Simulation summary

## Cs2PSe5 in P-1, neutral Se vacancy (site 5 of 5), 32-atom cell, from the pure elements
r2SCAN+D3(BJ)-ATM+SOC results
remark: doubtful: it includes the strain energy of another functional's geometry
ΔE_f: 0.5 eV

## Mg2CdS3 in Fdd2, (010) surface, 6.0 Å film
HSE06 results
electron affinity (EA): 3.1 eV

## trigonal Mo2W3Nb4 in P-3m1
SevenNet-l3i5 (machine-learned potential) results
mean atomic volume: 17 Å³/atom

## trigonal GaBiTeO6 in P312, (11-20)-oriented surface, 10.4 Å film
HSE06 results
ionisation energy: 7.8 eV